Calculated properties

We ran PBEsol on Sn2Si4C3Ge3 (#8) (+1.2% biaxial strain in the (010) plane) and found that its computed electronic band gap is 0.0 eV.

We ran r2SCAN+rVV10 on IrCo (R-3m) (+1.6% uniaxial strain along [11-20]) (remark: not the ground state) and found that its computed electronic band gap is 0.0 eV.

When a two-dimensional (2D) nanosheet of lead(II) iodide is calculated with HSE06@PBE, the computed electronic band gap is 3.2 eV.

When LiAu4 (#166) (-1.5% biaxial strain in the (0001) plane) is calculated with PBE, the computed electronic band gap is 0.0 eV.